Calculated properties

a vertical BiTeI/MoSe₂ heterostructure of monolayers was studied in r²SCAN+rVV10 with HSE06 band edges (remark: this method failed a lab check: barrier for holes), where its VBO (MoSe₂ relative to BiTeI) equals 0.668 eV.